Computed values

| Crystal | Symmetry | Case | Theory | Interatomic distance of the most elongated Si-Bi neighbor pair at 38.5% applied shear strain [Å] | Interatomic distance of the most elongated Si-Bi neighbor pair at 42% applied shear strain [Å] | Interatomic distance of the most elongated Si-Bi neighbor pair at 44% applied shear strain [Å] | Interatomic distance of the most elongated Si-Bi neighbor pair at 45.5% applied shear strain [Å] | Interatomic distance of the most elongated Si-Bi neighbor pair at 46.4% applied shear strain [Å] | Interatomic distance of the most elongated Si-Bi neighbor pair at 47.2% applied shear strain [Å] |
|---|---|---|---|---|---|---|---|---|---|
| Si (silicon) | Fd-3m | ordered alloy with Bi on 1 of 16 Si sites, charge-neutral Si<sub>15</sub>Bi cell with F-43m symmetry, sheared on the (111) plane in the [11-2] direction, remaining stresses relaxed to zero | DFT (r2SCAN) | 2.731 | 2.750 | 2.767 | 2.778 | 2.788 | 2.795 |